Calculated properties

According to LDA, the (11-20) surface of Al4PAsSb2 (P3m1) (4.1 Å film) has an electron affinity of 3.98 eV.

According to HSE06, a (100)-oriented surface of RbHS (rubidium hydrosulfide) (Cmcm, no. 63) (thickness t = 12.2 Å) has an electron affinity of 1.07 eV.

According to HSE06, a 2D form of SnI$_2$ (tin(II) iodide) (C2/m, no. 12) (1 monolayer) has an electron affinity of 3.60 eV.

According to HSE06, InAuZrTe$_3$(010) surface (P2$_1$/m, no. 11) (thickness t = 8.1 Å) has an electron affinity of 4.22 eV.